Computed values

Formula & Symmetry & Functional & Electron effective mass [electron masses] \\
\hline
Rb2InLuS4 & P2/m & SCAN & 0.40 \\